First-principles data

Sn2Cu3Ag3 (space group Pm), (001) biaxial strain, ε = +1.5%
functional: DFT-PBEsol
longest distance from Sn to its first shell of neighbours: 3.143 Å
strain normal to the (001) plane: -2.695 %